Formula & Symmetry & System & Theory & Result \\
\hline
Ti2NbNi3 & Amm2 & - & PET-OMat-S (machine-learned potential) & compression modulus 150 GPa \\
ScAgV2O7 & C2 & - & HSE06 & unit-cell edge length a 7.325 Å; lattice constant b 8.652 Å; lattice parameter c 4.944 Å; crystallographic density D_x 3.999 g cm⁻³; nearest-neighbor distance averaged over all atoms 1.789 Å; conventional unit-cell parameter β 103.6 degrees \\
ScGeSbSe4 & R3m & -0.8% biaxial strain parallel to (0001) & r2SCAN+rVV10 & strain energy per atom 0.995 meV atom⁻¹; mean biaxial stress (tension positive) -0.796 GPa \\
FeBiO4 & I4_1/a & under 6 GPa & TASK & magnetic moment 0.52 μ_B/atom \\
TaReTe4 & Amm2 & - & HSEsol & calculated electronic band gap 0.00 eV \\
ScLu5N6 & C2/m & - & HSEsol & calculated electronic band gap 0.68 eV \\
MgCu5S5Se & P3m1 & - & SevenNet-l3i5 (machine-learned potential) & lowest zone-centre optic mode frequency (negative when imaginary) 28.36 cm^-1 \\
FeRh2Al3 & P4/mmm & - & GGA-PBEsol & crystallographic density D_x 7.560 g cm⁻³; nearest-neighbor distance averaged over all atoms 2.510 Å; unit-cell edge length a 2.924 Å; lattice parameter c 8.803 Å; average Rh-site bond length (14 nearest neighbors) 2.726 Å \\